First-principles data

r2SCAN gives Y₃IrAg₂(101̄0) (space group P3̄m1, No. 164) (8.6 Å thick film) a computed band gap of 0.00 eV. WC gives a neutral gallium-site vacancy (V_Ga) (site 2 of 3) in Ba₂Pt₃PdGa₄ (space group C222, No. 21) (cell size N_atoms = 30) an average DOS within approximately ±0.4 eV of the Fermi level of 0.503 states/eV per atom.